compound	space group	system	functional	result	experiment
CN₂Rb₂	C2/m, monoclinic	-	DFT (r2SCAN)	cell length a 6.083 angstrom; unit-cell parameter b 5.989 angstrom; unit-cell edge length c 5.978 angstrom; ρ_calc 3.393 g/cm³; avg. NN distance r_NN 1.919 angstrom; conventional-cell β 108.5 deg	-
B₂Ga₂O₇Sr	R32, rhombohedral	-	DFT (r2SCAN)	cell length a 4.939 angstrom; unit-cell edge length c 24.95 angstrom; ρ_calc 3.409 g/cm³; avg. NN distance r_NN 1.562 angstrom; average distance between Ga and its 4 nearest neighbours 1.829 angstrom	-
GaN	R3m, rhombohedral	pressure: 2.5 GPa	DFT (r2SCAN)	cell length a 3.168 angstrom; unit-cell edge length c 38.76 angstrom; ρ_calc 6.189 g/cm³; avg. NN distance r_NN 1.939 angstrom; minimum first-shell coordination distance d_min of Ga 1.938 angstrom; longest Ga–neighbour distance in the first coordination sphere 1.942 angstrom	GaN (zincblende, wurtzite) at ambient pressure: density 6.1 g/cm³ (300 K)
AgAl₃Cu	I4mm, tetragonal	-	DFT (PBEsol)	cell length a 2.797 angstrom; unit-cell edge length c 19.20 angstrom; ρ_calc 5.579 g/cm³; avg. NN distance r_NN 2.674 angstrom	-